First-principles data

1. SiC (carborundum) (space group P63mc), Ta_Si at the Si core of the basal-plane 90° Shockley partial dislocation, 4H polytype, Burgers vector 1/3⟨1-100⟩, line along ⟨11-20⟩, glide plane (0001), core structure: glide set, with the single-period reconstruction, one defect per 12.3 Å of line: HSE06 on r2SCAN geometries (remark: not checked against measurements) most stable charge state at the dislocation core with the Fermi level at mid-gap 1 e, ground-state charge of the defect in bulk material away from the dislocation, EF at the middle of the band gap 1 e, +1/0 charge-state transition energy at the dislocation core, referenced to the bulk valence band edge 2.01 eV, 0/-1 charge-state transition energy at the dislocation core, referenced to the bulk valence band edge 2.28 eV, (+1/0) transition level above the bulk valence band maximum for the defect in bulk material 2.51 eV, (0/-1) transition level above the bulk valence band maximum for the defect in bulk material 3.13 eV
2. Si (elemental silicon) (space group Fd-3m), interstitial Mo at the perfect 60° dislocation, Burgers vector 1/2⟨110⟩, line along ⟨110⟩, glide plane (111), core structure: glide set, with a 5/7 ring and its core atoms paired along the line, one defect per 15.4 Å of line: HSE06 on r2SCAN geometries (remark: not checked against measurements) most stable charge state at the dislocation core with the Fermi level at mid-gap 0.00 e, ground-state charge of the defect in bulk material away from the dislocation, EF at the middle of the band gap 0.00 e, +1/0 charge-state transition energy at the dislocation core, referenced to the bulk valence band edge 0.44 eV, (+1/0) transition level above the bulk valence band maximum for the defect in bulk material 0.31 eV